PBEsol+DMFT at 600 K with a fixed double counting, paramagnetic run on CoMg3NiV (F-43m), double counting: fixed, bands: pbesol, kelvin: 600 finished: paramagnet's gap by DMFT = 0.0 eV, mass enhancement by DMFT = 1.38, electronic heat capacity coefficient γ by DMFT, per formula unit = 19.5 mJ/(mol K²), paramagnet's largest lasting local moment along one axis by DMFT = 0.48 μB, largest instantaneous local moment along one axis by DMFT = 2.01 μB
r2SCAN+DMFT at 600 K with a fixed double counting, paramagnetic run on Cu3Ni3Pd2 (P4mm), double counting: fixed, bands: r2scan, kelvin: 600 finished: paramagnet's gap by DMFT = 0.0 eV, paramagnet's largest lasting local moment along one axis by DMFT = 0.35 μB, largest instantaneous local moment along one axis by DMFT = 1.00 μB
PBEsol+DMFT at 600 K with a fixed double counting, paramagnetic run on Ca2La4N6Ni3 (I4mm) finished: paramagnet's gap by DMFT = 0.0 eV, mass enhancement by DMFT = 1.88, electronic heat capacity coefficient γ by DMFT, per formula unit = 49.6 mJ/(mol K²), largest instantaneous local moment along one axis by DMFT = 1.11 μB, paramagnet's largest lasting local moment along one axis by DMFT = 0.43 μB
r2SCAN+DMFT at 600 K with U = 7.1 eV, J = 1 eV and a fixed double counting, paramagnetic run on H2Mn2Ti3 (I4/mmm), u: 7.1, j: 1.0, double counting: fixed, bands: r2scan, kelvin: 600 finished: paramagnet's gap by DMFT = 0.0 eV, paramagnet's largest lasting local moment along one axis by DMFT = 1.17 μB, largest instantaneous local moment along one axis by DMFT = 2.43 μB
r2SCAN+DMFT at 600 K with a fixed double counting, paramagnetic run on MnMo (Fd-3m), double counting: fixed, bands: r2scan, kelvin: 600 finished: paramagnet's gap by DMFT = 0.0 eV, paramagnet's largest lasting local moment along one axis by DMFT = 1.17 μB, largest instantaneous local moment along one axis by DMFT = 2.29 μB
r2SCAN+DMFT at 600 K with J = 0.55 eV and a fixed double counting, paramagnetic run on B4MnRh4Y2 (Fmmm), j: 0.55, double counting: fixed, bands: r2scan, kelvin: 600 finished: paramagnet's gap by DMFT = 0.0 eV, paramagnet's largest lasting local moment along one axis by DMFT = 0.75 μB, largest instantaneous local moment along one axis by DMFT = 1.91 μB
r2SCAN+DMFT at 600 K with a fixed double counting, paramagnetic run on CFeY (P4_2/mmc), double counting: fixed, bands: r2scan, kelvin: 600 finished: paramagnet's gap by DMFT = 0.0 eV, paramagnet's largest lasting local moment along one axis by DMFT = 0.89 μB, largest instantaneous local moment along one axis by DMFT = 1.87 μB
PBEsol+DMFT at 600 K with a fixed double counting, paramagnetic run on Ti5Co2NiC5 (Pmma), double counting: fixed, bands: pbesol, kelvin: 600 finished: paramagnet's gap by DMFT = 0.0 eV, mass enhancement by DMFT = 1.81, electronic heat capacity coefficient γ by DMFT, per formula unit = 40.3 mJ/(mol K²), paramagnet's largest lasting local moment along one axis by DMFT = 0.69 μB, largest instantaneous local moment along one axis by DMFT = 1.57 μB
r2SCAN+DMFT at 600 K with a fixed double counting, paramagnetic run on CoY (I4_1/amd), double counting: fixed, kelvin: 600 finished: paramagnet's gap by DMFT = 0.0 eV
PBEsol+DMFT at 600 K with a fixed double counting, paramagnetic run on C3Mn4Sc (P4/mmm), double counting: fixed, bands: pbesol, kelvin: 600 finished: paramagnet's gap by DMFT = 0.0 eV, mass enhancement by DMFT = 2.30, electronic heat capacity coefficient γ by DMFT, per formula unit = 59.6 mJ/(mol K²), paramagnet's largest lasting local moment along one axis by DMFT = 1.00 μB, largest instantaneous local moment along one axis by DMFT = 2.14 μB
PBEsol+DMFT at 600 K with a fixed double counting, paramagnetic run on CoPdS2 (C2), double counting: fixed, bands: pbesol, kelvin: 600 finished: paramagnet's gap by DMFT = 0.0 eV, mass enhancement by DMFT = 2.19, electronic heat capacity coefficient γ by DMFT, per formula unit = 17.3 mJ/(mol K²), paramagnet's largest lasting local moment along one axis by DMFT = 1.08 μB, largest instantaneous local moment along one axis by DMFT = 1.78 μB
PBEsol+DMFT at 600 K with a fixed double counting, paramagnetic run on CaNiPd2 (P4/mmm), double counting: fixed, bands: pbesol, kelvin: 600 finished: paramagnet's gap by DMFT = 0.0 eV, mass enhancement by DMFT = 2.56, electronic heat capacity coefficient γ by DMFT, per formula unit = 32.2 mJ/(mol K²), paramagnet's largest lasting local moment along one axis by DMFT = 0.59 μB, largest instantaneous local moment along one axis by DMFT = 0.99 μB